wurtzite AlN [P6_3mc, hexagonal], complex of a scandium dopant on an aluminum site and a beryllium dopant on an aluminum site, defect charge of -1 / DFT-r2SCAN (remark: such values missed their lab check) / initial-state N 1s core-level binding energy shift relative to the pristine crystal for an atom 1.2 Å from the defect center: -1.18 eV / initial-state N 1s core-level binding energy shift relative to the pristine crystal for an atom 1.9 Å from the defect center: -0.58 eV / initial-state N 1s core-level binding-energy shift relative to the perfect crystal, averaged over 2 atoms 2.7 Å from the defect center: -0.77 eV / initial-state N 1s core-level binding-energy shift relative to the perfect crystal, averaged over 2 atoms 2.9 Å from the defect center: -0.91 eV / initial-state N 1s core-level binding energy shift relative to the pristine crystal for an atom 3.4 Å from the defect center: -0.53 eV
wurtzite GaN, complex of a scandium dopant on a gallium site and a fluorine dopant on a nitrogen site, defect charge of +2 / DFT-r2SCAN (remark: such values missed their lab check) / initial-state ΔE_B(N 1s) w.r.t. perfect crystal (avg. of 2 atoms at r = 2.6 Å from defect center, lower-valued of 2 site types at this r): 0.35 eV / initial-state ΔE_B(N 1s) w.r.t. perfect crystal (one atom at r = 2.6 Å from defect center, higher-valued of 2 site types at this r): 0.43 eV / initial-state N 1s core-level binding energy shift relative to the pristine crystal for an atom 3.0 Å from the defect center: 1.12 eV / initial-state N 1s core-level binding-energy shift relative to the perfect crystal, averaged over 4 atoms 3.3 Å from the defect center: 1.01 eV / initial-state N 1s core-level binding-energy shift relative to the perfect crystal, averaged over 2 atoms 3.7 Å from the defect center: 0.95 eV / initial-state N 1s core-level binding-energy shift relative to the perfect crystal, averaged over 2 atoms 4.0 Å from the defect center: 0.94 eV